diamond cubic Si (Fd-3m), Al on Si's site next to Al on Si's site, charge -1, spin 1/2, about D3d symmetry, nucleus: Si with 4 Si at 2.35 to 2.36 Å, 5.86 Å from the atom with the most spin, mean of 6 alike | HSE06 (remark: the isotropic part lacks core polarization) | ²⁹Si HFC A_xx (principal value of smallest magnitude): -5.65 MHz | middle principal silicon-29 HFC value by magnitude: -5.92 MHz | largest-magnitude principal component of A(²⁹Si): -10.1 MHz